Simulation summary

r2SCAN run on Ta2Ru3In (P4/mmm), 99Ru Mössbauer effect finished: average isomer shift relative to Ru metal = -0.25 mm/s
r2SCAN+rVV10 run on BaLaCuTeSe2 (Pnma) finished: me* along b = 0.42 m₀, a-axis electron effective mass = 0.95 m₀, electron effective mass along [001] = 1.6 m₀
r2SCAN run on Heusler Ni2FeAl finished: ε2^inter(0.5 eV) = 20, ε2^inter(0.75 eV) = 11, ε2^inter(1 eV) = 7.4, ε2^inter(1.25 eV) = 5.6, ε2^inter(1.5 eV) = 8.2, ε2^inter(2 eV) = 19
r2SCAN run on Li3Pm2DyS6 (C2/m) finished: Li–S nearest-neighbor distance = 2.70 angstrom, Dy–S nearest-neighbor distance = 2.74 angstrom, Pm–S nearest-neighbor distance = 2.81 angstrom
r2SCAN run on Ni3Sn-type Ti3In finished: reflectance dip wavelength = 550 nm, reflectivity at the dip = 49 %
r2SCAN run on BaH2SiP4O14 (P-1) finished: conduction-band effective mass = 0.56 m₀
r2SCAN run on V6CrFe5 (Immm) finished: magnetization = 0.26 T, spin polarisation P(EF) = 40 %
r2SCAN run on CuInHfSe2S (Cmcm) finished: calculated smallest direct gap = 0.73 eV, calculated band gap including spin-orbit coupling = 0.72 eV
r2SCAN run on Li3Mg2AuO6 (C2/m) finished: Au–O nearest-neighbor distance = 2.01 angstrom, Li–O nearest-neighbor distance = 2.08 angstrom, Mg–O nearest-neighbor distance = 2.08 angstrom
r2SCAN run on Y3Mn4Ge4 (Immm) finished: V/N = 19 Å3/atom
r2SCAN run on HfZr3N4 (R-3m) finished: maximum ρλ over the transport axes = 8.54 ×10⁻¹⁶ Ω m²
r2SCAN+rVV10 run on Ag2InGaTe4 (I-4) finished: me* in the ab plane = 0.087 m₀, electron effective mass along [001] = 0.082 m₀
r2SCAN run on ZrAuSn2 (P4/mmm) finished: N(EF) = 0.47 per eV per atom
r2SCAN run on Hf10Ga6N (P-31m) finished: modulus of rigidity (G) = 75.4 GPa, Young modulus = 191 GPa, Poisson's ratio (μ) = 0.27, ρ = 11.9 g/cm3, bulk modulus = 137 GPa, universal anisotropy factor AU = 0.24
r2SCAN run on Ag4RhF7 (F-43m) finished: bulk modulus = 66 GPa
r2SCAN run on Sr2ScPd3As4 (P-4m2) finished: ε2^inter(0.5 eV) = 39, ε2^inter(0.75 eV) = 19, ε2^inter(1 eV) = 10, ε2^inter(1.25 eV) = 8.9, ε2^inter(1.5 eV) = 7.3, ε2^inter(2 eV) = 8.9
r2SCAN+U run on V5O9 (P1) finished: elastic tensor component C24 = -0.4 GPa, elastic tensor component C25 = 4.5 GPa, elastic tensor component C26 = 11.2 GPa, elastic tensor component C34 = -17.3 GPa, elastic tensor component C35 = 7.2 GPa, elastic tensor component C36 = -12.5 GPa
r2SCAN+U run on Mo2O2(PO4)(P2O7) (P-1) finished: elastic tensor component C24 = 8.5 GPa, elastic tensor component C25 = -0.3 GPa, elastic tensor component C26 = 1.2 GPa, elastic tensor component C34 = 6.3 GPa, elastic tensor component C35 = 11.1 GPa, elastic tensor component C36 = -11.8 GPa
r2SCAN run on Ca2CuAu2 (Immm) finished: maximum ρλ over the transport axes = 23.0 ×10⁻¹⁶ Ω m²
r2SCAN run on Au3Zn2Ga2 (C2/m) finished: Fermi-level density of states g(EF) in the presence of SOC = 0.30 per eV per atom
r2SCAN run on ThCr2Si2-type PrNi2As2 (I4/mmm) finished: principal EFG component Vzz at the Ni site = 1.37 ×10²¹ V/m², (Vxx − Vyy)/Vzz at the Ni site = 0.00, magnitude of the Ni quadrupole coupling constant = 5.35 MHz, highest NQR transition frequency for Ni = 2.67 MHz, principal EFG component Vzz at the As site = 15.2 ×10²¹ V/m², (Vxx − Vyy)/Vzz at the As site = 0.00
r2SCAN run on KNaB12H12 (P1) finished: 3p orbital population per K atom (occupied states) = 6.0, barycentre of the filled part of the K 3p band referenced to the valence band edge Ev = -11.84 eV, 2p orbital population per B atom (occupied states) = 2.4, barycentre of the filled part of the B 2p band referenced to the valence band edge Ev = -2.33 eV, 1s orbital population per H atom (occupied states) = 1.0, barycentre of the filled part of the H 1s band referenced to the valence band edge Ev = -2.55 eV
r2SCAN run on LiAcPt2In (I-4m2) finished: reflectance dip wavelength = 480 nm, reflectivity at the dip = 35 %
r2SCAN run on Ac2BiIrO8 (P-1) finished: hole mass 3° off [1−10] = 4.7 m₀, hole mass 20° off [10−1] = 27 m₀
r2SCAN run on La2RuZn16 (R3m) finished: first-neighbor distance r(Zn–Zn) = 2.54 angstrom, Ru–Zn nearest-neighbor distance = 2.61 angstrom, La–Ru nearest-neighbor distance = 2.99 angstrom, La–Zn nearest-neighbor distance = 3.19 angstrom
r2SCAN run on Bi5Al2O12 (C2/m) finished: calculated band gap including spin-orbit coupling = 0.00 eV
r2SCAN run on Ni8Si2Sb (C2/m) finished: partial DOS of Ni 3d states at EF per eV and Ni atom = 0.69, partial DOS of Si 3p states at EF per eV and Si atom = 0.28, partial DOS of Sb 5s states at EF per eV and Sb atom = 0.13, partial DOS of Sb 5p states at EF per eV and Sb atom = 0.33
r2SCAN run on MgTiPt4Zn2 (P4/mmm) finished: Fermi-level density of states g(EF) in the presence of SOC = 0.34 per eV per atom, cohesive energy with SOC = 4.52 eV per atom
r2SCAN+U+rVV10 run on W2NCl8 (P-1) finished: VBM offset between the two spin channels = 1.01 eV, energy of the other spin channel's band edge above the conduction band minimum = 0.45 eV
r2SCAN run on YZrFe8B2 (P6/mmm) finished: optical reflectivity R at 450 nm = 54 %, optical reflectivity R at 550 nm = 55 %, optical reflectivity R at 633 nm = 58 %, optical reflectivity R at 650 nm = 58 %
r2SCAN run on KGaW2O8 (P-3m1) finished: electron DOS mass mde = 10 m₀, electron effective density of states (Nc) at 300 K = 8e+20 cm⁻³, energy difference between the first and second conduction bands = 0.08 eV, hole effective mass mp* = 2.9 m₀, density of states effective mass of holes = 8.1 m₀, Nv at 300 K = 5.8e+20 cm⁻³
r2SCAN+rVV10 run on Rb2AgU2S6 (C2/m) finished: hole effective mass along a = 0.61 m₀, b-axis hole mass mh,b = 0.95 m₀